DFT results

Within DFT (r2SCAN), Cs2CuMnI3Cl3 (Fmm2, No. 42) (remark: doubtful) is found to have a hole eff. mass (directional harmonic avg.) of 0.743 m₀. SrTeO4 (P2/c, No. 13) was studied in PBEsol+D3(BJ), where its hole eff. mass (directional harmonic avg.) equals 2.351 m₀.